Simulation summary

compound	space group	case	theory	density of states within about 0.2 eV of the Fermi level [states/eV per atom]
Au2Ag12In5	C2/m	(010) face, 7.7 Å slab	DFT-HSE06	0.303
CrRu2	C2/m	-	r2SCAN+rVV10	0.947